Simulation summary

YPt2Sn (P63/mmc) was studied in r2SCAN, where its net magnetic moment μ equals 0.00 μ_B/atom.
Within r2SCAN, interstitial K in Gd3Y13O24 (P1) is found to have a binding energy for single-K insertion of -4.04 eV, an insertion voltage for a single K atom of -4.04 V, a ΔV_rel(K_i) of 16.2 Å3 and a change in total magnetization of the cell upon insertion of one K atom of -1 μ_B.